## gadolinium iron boride (GdFe<sub>3</sub>B<sub>2</sub>) (#191)
r²SCAN results
volume: 11.6 Å³/atom

## intermetallic Mg<sub>4</sub>Ir<sub>5</sub>Ga<sub>3</sub> (#119)
r²SCAN results
density: 12.05 g/cm³
energy above competing phases: 11 meV/atom
cohesive energy: 4.71 eV/atom
states at Fermi level: 0.26 per eV per atom